Calculations on a free-standing (110)-cut membrane of rutile-structured TiO2 (P42/mnm) comprising 6 cationic layers (2x1 cell, bare film, Nd-doped at 2 Ti sites with 1 O vacancy, cell area 38 Å², dopants in the 2nd cation layer) with one-shot HSE06 on r²SCAN+rVV10 orbitals and geometries (remark: not checked against measurements; one-shot gaps come out too wide in this compound; the k-mesh can miss a band edge; 4f levels left out) yield an electron affinity χ on the dopant side of 4.51 eV, an electron affinity of the far surface of 4.34 eV and a calculated band gap Eg (counting any surface states) of 3.98 eV. With rev-vdW-DF2, we obtain for ZnCl adsorbed on Ru(0001) already carrying 15.7 Zn adatoms per square nanometre (supercell area of 1.02 nm²) a net adsorbate charge (Bader partitioning of the electron density) of -0.11 e, an adsorption-induced work function shift Δφ of 0.86 eV and a highest adsorbate normal-mode frequency (harmonic approximation) of 396 cm-1. With rev-vdW-DF2//r²SCAN+rVV10, we obtain for the reaction O(surface) + 2 HBr(g) → 2 Br(surface) + H2O(g) on initially bare bixbyite Y2O3(111), after replacing 1.5 O per nm² by 2 Br each (1.94 nm² cell) (remark: not checked against measurements) a mean reaction energy between zero coverage and this coverage of -3.45 eV and an incremental reaction energy, averaged from 0.5 per nm² up to this coverage of -3.37 eV. Calculations on the dissociation step O2(a) → 2 O(a) over Ir(111) with a Cp ligand density of 1.2 nm⁻² (supercell area of 1.61 nm²) with harmonic transition-state theory on r²SCAN+rVV10//rev-vdW-DF2 (remark: the same calculation in rev-vdW-DF2 missed its lab check on clean surfaces' barriers) yield a log10(kf/s⁻¹) at 200 °C of 11.0, a log10(kf/s⁻¹) at 300 °C of 11.3, a log10(kf/s⁻¹) at 400 °C of 11.6 and a base-10 logarithm of the per-site reverse rate constant in s⁻¹ at 300 °C and unit coverages of -10.0. Calculations on an Al atom (bonded to 3 C, and to N of the surface) of intact adsorbed AlMe3 on Si(100)-(2×1) slab with one NH2 at the same end of every dimer in a row and one H at the opposite end (surface coverage 0.85 nm⁻²) with HSE06 ΔSCF on r²SCAN+rVV10 geometries (remark: its lab check passed, but had no case like this; its calibration, in a metal, may not carry over) yield an Al 2p3/2 binding energy (referenced to the vacuum level of the adsorbate-free surface, calibrated to one measured line) of 76.16 eV. With harmonic transition-state theory on RPBE//rev-vdW-DF2, we obtain for the reaction SiH2I2* → SiHI2* + H* on Si-terminated PtSi(011) (axes b < a < c) precovered with 3.8 CH3 per nm² (1.58 nm² cell) (remark: the reactant is unbound in this method, so this means little) a log10(kf/s⁻¹) at 200 °C of 12.2, a log10(kf/s⁻¹) at 300 °C of 12.2 and a log10(kf/s⁻¹) at 400 °C of 12.2. With r²SCAN + transition-state theory with a kT/h prefactor, we obtain for a Si dangling bond (backed by three N) near the interface of Si3N4 on the polar faces of Al0.25Ga0.75N (1.0 Å into the amorphous Si3N4 from interface 2, the N face, (000-1), of Al0.25Ga0.75N against Si3N4, total charge 0, reaction: Si-H + H2O → Si-OH + H2) (remark: one path at one site in one model; not checked against measurements) a log10(kf/s⁻¹) with zero-point energy correction at 125 °C of -6.9, a log10(kf/s⁻¹) with zero-point energy correction at 400 °C of 1.5, a log10 of the ZPE-corrected reverse rate constant in s⁻¹ at 125 °C of -5.0 and a log10 of the ZPE-corrected reverse rate constant in s⁻¹ at 400 °C of 2.5. Calculations on a surface Ti atom (bonded to 5 N, and to N of the adsorbate; level with the adsorbate-free surface's top heavy atom) beside intact adsorbed Sn(NMe2)4 on bare TiN(100) (coverage 0.86 per nm²) with r²SCAN+rVV10 (remark: at best metastable, as a reacted form is lower) yield a distance from Ti to its nearest bonded N neighbour of 2.09 angstrom, a distance from Ti to its farthest bonded N neighbor of 2.14 angstrom and a Ti–N(ads) bond length of 2.53 angstrom. Calculations on a Cl atom (bonded to Ti of the surface) of reacted WCl5 (split into Cl4W (on Si and Ti) and Cl (on Ti)) on bare C54-phase TiSi2(001) (surface coverage 0.64 nm⁻²) with r²SCAN ΔSCF on r²SCAN+rVV10 geometries (remark: not checked against measurements; the thin slab distorts; the surface is metastable, as it has a lower form; other products may be lower) yield a BE(Cl 2p3/2) + Φ(adsorbate-free surface) − BE(Cl 2p3/2, Cl bonded to H in HCl gas) of -5.57 eV, a Cl 2p3/2 BE shift, initial-state part (adsorbate-free surface WF added, reference: Cl bonded to H in gas-phase HCl) of -1.61 eV and an electronic relaxation part of the work-function-corrected chlorine 2p3/2 XPS shift vs. Cl attached to H in HCl vapour (Φ of the adsorbate-free surface added) of -3.96 eV. With transition-state theory with Eckart tunneling on ωB97M-V//ωB97X-D3(BJ), we obtain for the gas-phase protolysis ZrCl4 + (CH3)3CNH2 → Zr((CH3)3CNH)Cl3 + HCl (remark: this method missed its lab check on rates) a common logarithm of the high-pressure limiting rate coefficient in cm³ molecule⁻¹ s⁻¹ at 100 °C of -21.3, a common logarithm of the high-pressure limiting rate coefficient in cm³ molecule⁻¹ s⁻¹ at 200 °C of -19.7, a common logarithm of the high-pressure limiting rate coefficient in cm³ molecule⁻¹ s⁻¹ at 300 °C of -18.7 and a common logarithm of the high-pressure limiting rate coefficient in cm³ molecule⁻¹ s⁻¹ at 400 °C of -18.0. Calculations on interstitial N near the interface of amorphous HfO2 on amorphous InGaZn4O7 (0.6 Å into the amorphous HfO2 from interface 2, bonded to 3 O at charge +5, bonded to 1 Hf + 1 In + 1 O + 1 Zn at charge -1, Fermi level at the VBM of amorphous InGaZn4O7, against N2 molecules) with r²SCAN (remark: one site in one model; includes a wider rearrangement of the stack; the defect moves or rebonds away from this site; not converged with the cell's size; not checked against measurements) yield a formation energy of the -1 charge state of 5.06 eV. Calculations on Ir in place of one Co atom 4.0 Å below the ferromagnetic Co(0001) surface with BEEF-vdW on rescaled rev-vdW-DF2 geometries (remark: the same calculation in rev-vdW-DF2 missed its lab check on pure metals) yield a ΔE for host + Ir(s) → host with Ir replacing one Co + Co(s, ferromagnetic) of 0.13 eV.